Task: estimate the r²SCAN result for Ge1 Y1 Zn1 [P6₃/mmc, hexagonal].
Answer: density 6.22 g/cm³, energy above competing phases 35 meV/atom, cohesive energy 3.90 eV/atom and states at Fermi level 0.44 per eV per atom

Task: estimate the r2SCAN+rVV10 result for Bi1 Br6 Cs2 K1 [C2/m, monoclinic].
Answer: density 4.14 g/cm³ and cohesive energy 2.98 eV/atom

Q: What does r²SCAN give for Fe2WAl [Fm-3m]?
A: The density is 10.50 g/cm³, the energy above competing phases is 64 meV/atom, the cohesive energy is 5.33 eV/atom and the states at Fermi level is 0.36 per eV per atom.

Q: What does GGA-PBE give for Cu1 Mn1 Na1 Se2 [P2₁/m, monoclinic]?
A: The density is 4.75 g/cm³, the energy above competing phases is 2 meV/atom and the cohesive energy is 3.34 eV/atom.